Calculated properties

Compound & Case & Functional & Remark & Thermochemical onset at 0 K [eV] \\
\hline
the gas-phase dissociative ionization e⁻ + TaEtCl4 → TaEtCl3⁺ (rearranged) + Cl + 2 e⁻ & - & PBE0-D3(BJ)//ωB97X-D3(BJ) & not checked against measurements & 10.48 \\
gas-phase dissociative electron attachment e⁻ + SnCl3(OiPr) → SnCl3 + OiPr⁻ & - & PBE0-D3(BJ)//ωB97X-D3(BJ) & not checked against measurements & 1.33 \\
gas-phase dissociative ionization e⁻ + Al(EtCp)Me2 → Al(EtCp)Me⁺ + CH3 + 2 e⁻ & - & r2SCAN-D4//ωB97X-D3(BJ) & not checked against measurements & 7.99 \\
MoS + Cl⁻ channel of DEA to gaseous MoSCl & - & r2SCAN-D4//ωB97X-D3(BJ) & not checked against measurements & 0.89 \\
gas-phase dissociative ionization e⁻ + Hdmpd → (CH3)2CCHCCH2⁺ + CH3 + 2 e⁻ & parent molecule: 2,4-dimethyl-1,3-pentadiene & ωB97M-V//ωB97X-D3(BJ) & - & 10.18 \\
gas-phase ion-pair formation e⁻ + Ge(NMe2)3 → Ge(NMe2)2⁺ + NMe2⁻ + e⁻ & - & r2SCAN-D4//ωB97X-D3(BJ) & not checked against measurements & 7.75 \\
the gas-phase dissociative electron attachment e⁻ + CHCl3 → CCl3 + H⁻ & - & ωB97M-V//ωB97X-D3(BJ) & not checked against measurements & 3.18 \\
the gas-phase dissociative electron attachment e⁻ + Mo(allyl)3 → Mo(allyl)2⁻ + allyl & - & PBE0-D3(BJ)//ωB97X-D3(BJ) & not checked against measurements; a ground state's spin is unsure & 1.73 \\
SrBr + Br⁻ channel of DEA to gaseous SrBr$_{2}$ & - & r2SCAN-D4//ωB97X-D3(BJ) & not checked against measurements & 1.04 \\
gas-phase dissociative ionization e⁻ + In(OMe)3 → In(OMe)2⁺ + OCH3 + 2 e⁻ & - & r2SCAN-D4//ωB97X-D3(BJ) & not checked against measurements & 10.01 \\
reaction GeF(NH$_{2}$)$_{3}$(g) + e⁻ → GeF(NH$_{2}$)$_{2}$⁺(g) + NH$_{2}$⁻(g) + e⁻ & - & r2SCAN-D4//ωB97X-D3(BJ) & not checked against measurements & 10.19 \\
dissociative ionization of gaseous IrOI$_{2}$ into IrOI + I⁺ + 2 e⁻ by electron impact & - & B2GP-PLYP-D3(BJ)//ωB97X-D3(BJ) & not checked against measurements; includes a large, rough spin-orbit shift; a ground state's spin is unsure & 12.79 \\
the gas-phase dissociative electron attachment e⁻ + SiCl(NHMe) → Si(NHMe)⁻ + Cl & - & r2SCAN-D4//ωB97X-D3(BJ) & not checked against measurements; a ground state's spin is unsure & 4.27 \\
the gas-phase dissociative ionization e⁻ + AuCl(CO) → AuCl + CO⁺ + 2 e⁻ & - & r2SCAN-D4//ωB97X-D3(BJ) & not checked against measurements & 16.56 \\
dissociative electron ionisation of an isolated InHF$_{2}$ molecule into InF$_{2}$⁺, atomic hydrogen and 2 outgoing electrons & - & r2SCAN-D4//ωB97X-D3(BJ) & not checked against measurements & 11.88 \\
F⁻ formation from gaseous CHF=CH by electron-induced ion-pair dissociation, leaving C$_{2}$H$_{2}$⁺ & parent molecule: 2-fluorovinyl radical & CCSD(T)//ωB97X-D3(BJ) & not checked against measurements & 9.86 \\